DFT results

Calculations on ordered Si0.125Ge0.875 (Amm2) with PBE0 (remark: doubtful: the run may have ended in a false, metastable or unconverged electronic or spin state) yield a calculated E_gap of 0.00 eV.